{"compound": "monoclinic SrYAuSe2S", "space_group": "Pm", "method": "DFT (PBEsol)", "directionally averaged hole effective mass (harmonic mean) [m_0]": 0.497}
{"compound": "orthorhombic Ba2SrAg", "space_group": "Pnma", "method": "MACE-MPA-0 (machine-learned potential)", "Hill shear modulus [GPa]": 6.38, "VRH-averaged elastic modulus E [GPa]": 16.52, "ν_H": 0.295, "longitudinal sound velocity v_l (polycrystalline) [km s⁻¹]": 2.299, "speed of sound (shear waves, polycrystal) [km s⁻¹]": 1.239, "elastic-constant Debye temperature T_D [K]": 114.1}
{"compound": "β-Al2TiO5", "system": "point defect Fe_{Ti}, on 1 of 6 sublattice sites", "method": "HSE06 hybrid DFT", "energy of substitution [eV]": 6.23}
{"compound": "L12 NbRu3", "space_group": "Pm-3m", "system": "vanadium-on-niobium substitution, on 1 of 8 sublattice sites", "method": "r2SCAN meta-GGA", "lattice constant a [Å]": 3.860, "mean distance between the dopant and its 12 nearest neighbours [Å]": 2.671, "ΔV_atom/V_atom [%]": -0.857}
{"compound": "orthorhombic Ba3In2Ge2", "space_group": "Immm", "method": "BEEF-vdW", "near-Fermi-level density of states (DOS, window half-width ≈ 0.2 eV) [states/eV per atom]": 0.430}
{"compound": "MgCu2SnTe4", "space_group": "P-42m", "system": "Cd substituting for Cu, 12.5% Cd", "method": "r2SCAN meta-GGA", "near-Fermi-level density of states (DOS, window half-width ≈ 0.4 eV) [states/eV per atom]": 0.151}
{"compound": "(11-20)-oriented rhombohedral AuCrTe2 surface", "space_group": "R-3m", "system": "d_slab = 9.9 Å", "method": "HSE12s", "maximum local spin moment [μB]": 3.787}
{"compound": "(110)-oriented tetragonal CdHgTe2 surface", "space_group": "I-42d", "system": "d_slab = 11.5 Å", "method": "HSE06 hybrid DFT", "CBM depth below vacuum [eV]": 4.02}
{"compound": "(001)-oriented monoclinic Sr2TaN3 surface", "space_group": "C2/c", "system": "d_slab = 12.5 Å", "method": "HSE06 hybrid DFT", "γ_surf [J/m^2]": 0.91}
{"compound": "Sr4Sn2Bi5", "space_group": "P-1", "system": "neutral Sn vacancy, 33-atom cell", "method": "HSE06 hybrid DFT", "near-Fermi-level density of states (DOS, window half-width ≈ 0.4 eV) [states/eV per atom]": 0.387}
{"compound": "cubic TiNbWAl", "space_group": "F-43m", "method": "PET-OMat-S (machine-learned potential)", "bulk modulus [GPa]": 169}
{"compound": "monoclinic Cs4Pd2TeSe3", "space_group": "Pm", "method": "MACE-MPA-0 (machine-learned potential)", "Hill shear modulus [GPa]": 10.43, "VRH-averaged elastic modulus E [GPa]": 27.38, "ω_max(Γ) of the simulation cell [cm^-1]": 196.1, "ν_H": 0.313, "longitudinal sound velocity v_l (polycrystalline) [km s⁻¹]": 2.709, "speed of sound (shear waves, polycrystal) [km s⁻¹]": 1.414}
{"compound": "CdHg3Se4", "space_group": "Pmn21", "system": "I substituting for Se (site 1 of 3), 1 in 16", "method": "r2SCAN meta-GGA", "lattice constant a [Å]": 8.819, "unit-cell edge length b [Å]": 7.674, "cell length c [Å]": 7.144, "mean distance between the dopant and its 4 nearest neighbours [Å]": 3.123, "ΔV_atom/V_atom [%]": 2.688}
{"compound": "(010)-oriented monoclinic Cu2HgGeSTe3 surface", "space_group": "Cm", "system": "d_slab = 8.5 Å", "method": "HSE06 hybrid DFT", "remark": "doubtful: it includes the strain energy of another functional's geometry", "γ_surf [J/m^2]": 0.33}
{"compound": "(11-20)-oriented rhombohedral Mn2ZnC surface", "space_group": "R-3m", "system": "d_slab = 5.6 Å", "method": "HISS", "remark": "doubtful: it includes the strain energy of another functional's geometry", "γ_surf [J/m^2]": 1.79}
{"compound": "Ag7In", "space_group": "Fm-3m", "system": "Al substituting for In, 1 in 4", "method": "HSE06 hybrid DFT", "near-Fermi-level density of states (DOS, window half-width ≈ 0.4 eV) [states/eV per atom]": 0.202}